DFT results

Compound, System, Method, Remark, Mean H-Ge ICOHP for added hydrogen bonded to 1 Ge [eV], Mean H-Ge bond order (ICOBI) for added H bonded to 1 Ge
"Ge(110) bearing one H per top Ge atom, following adsorption of 4.4 H per nm²", 1.36 nm² surface cell, r²SCAN+rVV10, "a rebuilt layer, which a real surface needn't reach; from a provisional projection", -6.04, 0.94